Simulation summary

AgSnBi (I4mm), (110) surface plane, thickness t = 11.9 Å by r2SCAN+D3(BJ)-ATM -> N(E) within ~0.2 eV of EF 0.368 states/eV per atom
Sc4TiIr5 (P4/mmm), (101) surface plane, thickness t = 12.2 Å by r2SCAN+D3(BJ) -> N(E) within ~0.2 eV of EF 0.515 states/eV per atom
PtPd2Au (C2/m), (11-20) surface plane, thickness t = 5.6 Å by DFT-HSE06 -> N(E) within ~0.2 eV of EF 0.691 states/eV per atom
Fe2Co3, thin film exposing the (0001) face, t_film ≈ 10 Å, surface ∥ parent {111}_cubic by PBEsol+SOC (remark: not the ground state) -> N(E) within ~0.2 eV of EF 1.382 states/eV per atom, maximum spin magnetic moment on a single atom 2.321 Bohr magnetons, highest atom-resolved orbital moment mL in absolute value 0.075 Bohr magnetons
TiMo2S6 (Cm) by r2SCAN+rVV10 -> N(E) within ~0.2 eV of EF 0.260 states/eV per atom
WCoPt (Imm2) by DFT-HSE06 -> N(E) within ~0.2 eV of EF 0.463 states/eV per atom, average Fermi velocity 6.475 10⁵ m/s
TaW2Mo (Imm2) by DFT-HSE06 -> N(E) within ~0.2 eV of EF 0.308 states/eV per atom, average Fermi velocity 8.695 10⁵ m/s
Y5PtAu4 (P4/mmm), (110) surface, 5.0 Å film by vdW-DF3-opt2 -> N(E) within ~0.2 eV of EF 0.890 states/eV per atom
NbW2S5Te (Cm) by rVV10 -> N(E) within ~0.2 eV of EF 0.383 states/eV per atom
Ti2CrCN2 (Immm), (001) surface plane, thickness t = 13.3 Å by r2SCAN+rVV10 -> N(E) within ~0.2 eV of EF 0.297 states/eV per atom, spin polarization ratio near the Fermi energy 0.17 %, maximum spin magnetic moment on a single atom 2.318 Bohr magnetons
Co3Ni (Pmmn) by DFT (LDA) -> N(E) within ~0.2 eV of EF 0.781 states/eV per atom, spin polarization ratio near the Fermi energy -56.65 %, maximum spin magnetic moment on a single atom 1.586 Bohr magnetons
ScCu2Al (Fm-3m), (110) surface, 4.3 Å film by DFT-PBEsol -> N(E) within ~0.2 eV of EF 0.500 states/eV per atom
Cr3CN (Cmcm), (110) surface, 5.3 Å film by DFT-r2SCAN -> N(E) within ~0.2 eV of EF 0.840 states/eV per atom
PdCu8 (I4/mmm), (100) surface plane, thickness t = 7.6 Å by DFT-r2SCAN -> N(E) within ~0.2 eV of EF 0.344 states/eV per atom
Au2GaSn2 (Cmc21), (010) surface plane, thickness t = 13.0 Å by DFT (LDA) -> N(E) within ~0.2 eV of EF 0.329 states/eV per atom
PdAu3In (Cmcm), (110) surface, 8.0 Å film by optPBE-vdW -> N(E) within ~0.2 eV of EF 0.377 states/eV per atom
Ta8Mo (I4/mmm), (110) surface plane, thickness t = 13.9 Å by DFT-PBEsol -> N(E) within ~0.2 eV of EF 1.183 states/eV per atom
Ti5WCo4 (P4/mmm), (101) surface plane, thickness t = 11.8 Å by r2SCAN+rVV10 -> N(E) within ~0.2 eV of EF 1.184 states/eV per atom
Co5Pd3 (P3m1) by DFT (LDA) -> N(E) within ~0.2 eV of EF 0.947 states/eV per atom, spin polarization ratio near the Fermi energy -59.76 %, maximum spin magnetic moment on a single atom 1.734 Bohr magnetons
Ta2Pd (P4/nmm) by rVV10 -> N(E) within ~0.2 eV of EF 0.856 states/eV per atom, G_VRH 69.36 GPa, aggregate Young's modulus Y (VRH) 186.0 GPa, elastic stiffness c11 255.5 GPa, elastic stiffness c12 177.0 GPa, elastic stiffness c13 160.6 GPa
Ti3Ru4Zn (R-3m), (11-20) surface plane, thickness t = 4.3 Å by DFT-r2SCAN -> N(E) within ~0.2 eV of EF 1.040 states/eV per atom
Heusler TiFe2Ga, (110) surface plane, thickness t = 8.1 Å by DFT-PBEsol (remark: doubtful) -> N(E) within ~0.2 eV of EF 0.919 states/eV per atom, spin polarization ratio near the Fermi energy -56.25 %, maximum spin magnetic moment on a single atom 1.696 Bohr magnetons
AgCu2, thin film exposing the (11-20) face, roughly 8 Å in thickness, a {211} face of the cubic parent, outermost silver substituted with aluminum by DFT-r2SCAN -> N(E) within ~0.2 eV of EF 0.356 states/eV per atom
NbNiSi (P4/nmm), (100) surface plane, thickness t = 3.5 Å by DFT-PBEsol -> N(E) within ~0.2 eV of EF 0.873 states/eV per atom
ScZr4Ru5 (P4/mmm), (110) surface plane, thickness t = 4.6 Å by DFT-HSE06 (remark: doubtful) -> N(E) within ~0.2 eV of EF 0.604 states/eV per atom
Ba4SnP (P4/mmm), (101) surface plane, thickness t = 13.7 Å by DFT-r2SCAN -> N(E) within ~0.2 eV of EF 0.578 states/eV per atom
Nb6WRh (I4/mmm), (100) surface, 4.6 Å film by rev-vdW-DF2 -> N(E) within ~0.2 eV of EF 1.314 states/eV per atom
Ru2PtAl3, thin film exposing the (101) face, roughly 11 Å in thickness, a {310} face of the cubic parent, outermost aluminum substituted with germanium by BEEF-vdW -> N(E) within ~0.2 eV of EF 0.579 states/eV per atom
HfNbAu (P4/nmm) by DFT (LDA) -> N(E) within ~0.2 eV of EF 0.796 states/eV per atom
YFeB (P4/nmm), (101) surface plane, thickness t = 12.7 Å by DFT-HSE06 -> N(E) within ~0.2 eV of EF 0.302 states/eV per atom, spin polarization ratio near the Fermi energy -15.19 %, maximum spin magnetic moment on a single atom 2.347 Bohr magnetons
Sn2HgBi2 (P-1), (001) surface plane, thickness t = 23.0 Å by DFT-PBEsol (remark: doubtful) -> N(E) within ~0.2 eV of EF 0.543 states/eV per atom
ThPt2 (I4/mmm) by DFT (LDA) -> N(E) within ~0.2 eV of EF 0.321 states/eV per atom